Simulation summary

compound & symmetry & theory & remark & energy of mixing ΔE_mix (reference states: Ga3AlO6 and In3AlO6, both in space group Cm) [meV/atom] \\
\hline
AlGa2InO6 & Cm, no. 8 & RPBE & doubtful: it includes the strain energy of another functional's geometry & -4.798 \\